Compound; Space group; Case; Functional; Remark; Result
a single Ag adatom on W(110); -; -; r2SCAN+rVV10; -; "shortest interatomic distance to W at the top of the lowest hopping barrier 2.70 Å; saddle-point height over the outermost atom of the clean surface, lowest-energy hopping path 2.30 Å; atoms-in-molecules (AIM) charge at the saddle point of the minimum-barrier hop -0.15 e; adatom local spin magnetic moment, magnitude, by Hirshfeld analysis at the saddle of the minimum-barrier hop 0.00 μB"
a free-standing (010) film of 4 cation layers cut from polar orthorhombic (Pca21) Hf0.5Zr0.5O2; -; polar axis c, Hf and Zr in alternate planes, bare; r2SCAN+rVV10; "the same calculation in HSE06 missed its lab check; the k-mesh can miss a band edge"; ionisation potential from the bulk valence band maximum averaged over the two faces 7.71 eV
isolated slab with 8 metal-atom layers built from bulk Fm-3m ZrO2 in the (111) orientation; -; bare surfaces, constrained to its original symmetry; r2SCAN+rVV10; "not checked against measurements; keeps its phase only while its symmetry is held"; "tensile surface stress along the 7.18 Å in-plane lattice vector (compression negative) 5.49 N/m; surface stress f⊥ (perpendicular to the 7.18 Å cell edge, positive for tension) 5.49 N/m; absolute shear surface stress along the 7.18 Å lattice vector 0.00 N/m"
baddeleyite-type hafnium dioxide; -; C–N defect pair (C_O–N_O), charge +3, on the O site with 3 Hf at 2.04 to 2.14 Å, atom: N with 1 C at 1.18 Å and 3 Hf at 2.33 to 2.77 Å, part of the defect; r2SCAN ΔSCF; such values missed their lab check; "N 1s core-level binding energy shift relative to substitutional N on the O site in charge state -1 4.93 eV; N 1s initial-state CLS vs. N_O (q = -1) 4.30 eV; final-state screening term in ΔEB(N 1s) relative to N_O(q = -1) 0.63 eV"
amorphous InGaZnO4; -; "O atom (bonded to 2 Ga and 1 Zn; to 1 In and 2 Ga without the defect; 2.06 Å from the defect) at an O vacancy (charge +2; the missing O was bonded to 1 Ga and 3 Zn; nearest metals Zn at 2.1 Å, Zn at 2.1 Å, Ga at 2.1 Å, Zn at 2.3 Å and Ga at 3.1 Å)"; HSE06 on r2SCAN geometries; "such values missed their lab check; a learned potential made the glass"; ¹⁷O C_Q 4.77 MHz
gaseous IrH(CO); -; name: carbonylhydridoiridium; ωB97M-V without VV10//ωB97X-D3(BJ); not checked against measurements; rotationally averaged electronic polarisability in the static limit 8.45 Å3
bare TiN(100); -; "reaction MoO2Cl2 → MoO2Cl2* (between the inhibitors) at a full inhibitor layer of benzotriazole (bound by benzotriazole → C6H4N3* + ½ H2; 5.0 per nm²), less one molecule per cell,, 1.78 nm² cell"; optB88-vdW//r2SCAN+rVV10; not checked against measurements; reaction energy to the adsorbed products, relative to the separated reactants -1.77 eV
isolated neutral Fe–Hg atom pair; -; collision: head-on, energy: CM frame, electronic state: lowest found; scalar-relativistic LDA; not checked against measurements; "distance of closest approach at 1 eV 2.031 Å; distance of closest approach at 3 eV 1.882 Å; distance of closest approach at 10 eV 1.652 Å; distance of closest approach at 30 eV 1.402 Å; distance of closest approach at 100 eV 1.119 Å; distance of closest approach at 300 eV 0.877 Å"
IrCp(CO)2 adsorbed on Ir(111); -; -; optB88-vdW//rev-vdW-DF2; the same calculation in rev-vdW-DF2 missed its lab check on binding energies; "harmonic Gibbs free energy of adsorption at 10 Pa and 200 °C -1.98 eV; harmonic Gibbs free energy of adsorption at 10 Pa and 300 °C -1.66 eV; harmonic Gibbs free energy of adsorption at 10 Pa and 400 °C -1.36 eV"
O vacancy near the o-Hf0.5Zr0.5O2(100)/a-SiO2 interface; -; 0.3 Å into the orthorhombic Hf0.5Zr0.5O2 from interface 1, total charge +2, reaction: H in the O vacancy + H on a nearby anion → the vacancy + H2; r2SCAN + transition-state theory with a kT/h prefactor; "one path at one site in one model; an end point may not be fully relaxed; more than one step, with one saddle converged; not checked against measurements"; "log₁₀ of the forward reaction rate (s⁻¹) including zero-point energy at 125 °C 9.9; log₁₀ of the forward reaction rate (s⁻¹) including zero-point energy at 400 °C 11.3"
CCHCHCHC/Cu(111) adsorption system; -; -; rev-vdW-DF2; -; "shortest C–Cu bond length between adsorbate and surface 1.93 Å; length of the longest C-C bond within the adsorbed species 1.40 Å; length of the longest C-H bond within the adsorbed species 1.10 Å"
Al2O3 (amorphous, 7.2 surface OH per nm²); -; Si atom (bonded to C and 3 Cl, and to O of the surface) of intact adsorbed Si(nPr)Cl3, surface concentration Γ = 0.90 nm⁻²; PBEsol ΔSCF on r2SCAN+rVV10 geometries; "its lab check passed, but had no case like this; one small patch, and a learned potential made the glass; the surface is metastable, as it has a lower form; at best metastable, as a reacted form is lower; a bond of the surface opens"; silicon 2p3/2 ionisation energy referred to the adsorbate-free surface's vacuum level after calibration against a single measured line 107.77 eV
TiC; Fm-3m; Ag migration by the vacancy mechanism, on Ti's site, paired with a vacancy of Ti; optB86b-vdW on r2SCAN geometries; not checked against measurements; impurity–vacancy binding energy (positive if attractive) 2.32 eV
pristine TiN(100) against an amorphous SiO2 surface carrying 4.1 OH groups per nm²; -; "initial uptake of MoOCl4 after the inhibitor acetylacetone (enol) (100 Pa; a full layer wherever it stays), 10 Pa precursor partial pressure"; transition-state theory on rev-vdW-DF2//r2SCAN+rVV10 (no better than guessing on published processes); "this method missed its lab check on sticking probabilities; first steps on ideal surfaces, not a film's selectivity; one patch of a glass that a learned potential made; the limits are for a further step that takes 1 s or no time; the slab has a lower form; this approach missed its lab check on selectivity; uptake on TiN(100) may be too high"; "log₁₀ of uptake rate on TiN(100) over SiO2 (lower limit, 400 °C) -4.0; log₁₀ of uptake rate on TiN(100) over SiO2 (lower limit, 550 °C) -5.7; upper limit of log10 of the uptake rate on TiN(100) over that on SiO2 at 400 °C 2.9; upper limit of log10 of the uptake rate on TiN(100) over that on SiO2 at 550 °C 3.2"
amorphous ternary oxide containing gallium and zinc in a mole ratio of 1 to 2; -; "Zn atom (bonded to 4 O and 1 H; to 4 O without the defect; 1.70 Å from the defect) at interstitial H (charge -1; as H on metal; nearest metals Zn at 1.6 Å, Zn at 1.7 Å, Zn at 2.9 Å, Ga at 3.0 Å and Zn at 3.2 Å)"; LAK on r2SCAN geometries; "such values missed their lab check; a learned potential made the glass; usually not the lowest form at this charge"; ⁶⁷Zn quadrupole coupling constant (C_Q) 16.0 MHz
silanol-terminated SiO2(101) in the α-cristobalite structure, αOH = 4.9 OH/nm² (single silanols only); -; "reaction O-SiH2(NHtBu)* + H → O-SiH2* + tBuNH2 (ligand's removal by a hydrogen atom; following O-H* + SiH2(NHtBu)2 → O-SiH2(NHtBu)* + tBuNH2; the grafted Si is bonded to one O of the surface), surface supercell of 1.63 nm²"; r2SCAN+rVV10; the saddle covers only part of the step; "ZPE shift of the forward reaction barrier, from the adsorbed state 0.09 eV; zero-point vibrational contribution to the energy of the activated complex, relative to the separated reactants 0.12 eV"